## Ca$_4$SiGeO$_8$ in Cmmm, no. 65
B3LYP results
computed bandgap energy: 6.2 eV

## Ag$_2$MgGeTe$_4$ in P1, no. 1
DFT-r2SCAN results
computed bandgap energy: 0.3 eV

## Zr3Sb4 in I4/mmm
DFT-HSE06 results
computed bandgap energy: 0.0 eV

## InAlGa₄N₆ in Cmmm, uniaxially strained by +1.6% along [001]
HISS results
computed bandgap energy: 2.1 eV

## AuHfSi$_2$ in P4/nmm, no. 129
DFT-HSE06 results
computed bandgap energy: 0.0 eV

## HfNb$_2$Pb$_3$O$_9$ in P$\bar{3}$m1, no. 164
DFT-HSE06 results
computed bandgap energy: 0.0 eV

## CoPdFe6Pt2Ni6 in Cm
DFT-HSE06 results
computed bandgap energy: 0.0 eV

## C$_{16}$H$_{14}$IN$_3$S$_2$ in P1, no. 1
TASK results
computed bandgap energy: 3.2 eV

## Cu$_4$S in P$\bar{4}$2$_1$c, no. 114
mBEEF results
computed bandgap energy: 0.0 eV

## TaAg$_2$LiSe$_4$ in I$\bar{4}$, no. 82, -1.5% uniaxial strain along [100]
SCAN0 results
computed bandgap energy: 2.9 eV

## Hf2TaSe6 in R-3
DFT (LDA) results
computed bandgap energy: 0.0 eV

## RuO$_4$ in C2/c, no. 15, -1% biaxial strain in the (100) plane
HSE06+D3(BJ) results
computed bandgap energy: 3.5 eV

## Cu2Se3 in R-3m, on the lattice of Cu2Te3
HSEsol results
computed bandgap energy: 0.0 eV

## MnCo2Sn in Fm-3m, +0.5% biaxial strain in the (111) plane
HSEsol results
computed bandgap energy: 0.0 eV

## PbAu$_2$ in Fd$\bar{3}$m, no. 227
DFT (LDA) results
computed bandgap energy: 0.0 eV
measured: band gap = 0 eV (a metal, no gap)

## Zr$_3$GeO$_8$ in I$\bar{4}$2m, no. 121, +1.6% uniaxial strain along [001]
PBE0 results
computed bandgap energy: 6.6 eV

## AsOF in P2$_1$, no. 4, -0.5% biaxial strain in the (010) plane
HSE06+D3(BJ) results
computed bandgap energy: 5.0 eV

## Ga$_4$Ti$_2$Hf in Immm, no. 71, at 8 GPa
DFT-HSE06 results
computed bandgap energy: 0.0 eV

## Ni3AgSn2Sb in Cm, +1.5% biaxial strain in the (100) plane
DFT-HSE06 results
computed bandgap energy: 0.0 eV

## Al$_3$InSbAs$_3$ in P1, no. 1
DFT-r2SCAN results
computed bandgap energy: 1.2 eV

## Ga$_4$CoRuSc$_3$ in P$\bar{6}$, no. 174, -2.4% biaxial strain in the (0001) plane, other dimensions held
DFT-r2SCAN results
computed bandgap energy: 0.0 eV

## Co2ZrSi2 in I4/mmm
DFT-r2SCAN results
computed bandgap energy: 0.0 eV

## HgZn4S3Se2 in Imm2, -2.4% biaxial strain in the (100) plane
DFT-HSE06 results
computed bandgap energy: 2.1 eV

## Cu$_2$AgSbS$_4$ in I$\bar{4}$2m, no. 121
DFT-HSE06 results
computed bandgap energy: 0.7 eV